Simulation summary

TASK predicts that N on O's site near the interface of amorphous Al2O3 on amorphous In3GaZn2O8 (2.4 Å into the amorphous In3GaZn2O8 from interface 1) (remark: one site in one model; shallow levels aren't counted; includes a wider rearrangement of the stack; a more oxidized form may be more stable; its depth differs with its charge) has a most stable defect charge state with the Fermi energy at the amorphous In3GaZn2O8 valence-band edge of 5 e and a thermodynamically stable charge state for E_F at the a-In3GaZn2O8 CBM of -1 e. TASK predicts that Zn on Hf's site near the interface of amorphous HfO2 on amorphous In3GaZn2O8 (0.1 Å into the amorphous In3GaZn2O8 from interface 1, at a site bonded to 6 O) (remark: one site in one model; shallow levels aren't counted) has a most stable defect charge state with the Fermi energy at the amorphous In3GaZn2O8 valence-band edge of 0.00 e and a thermodynamically stable charge state for E_F at the a-In3GaZn2O8 CBM of -2 e.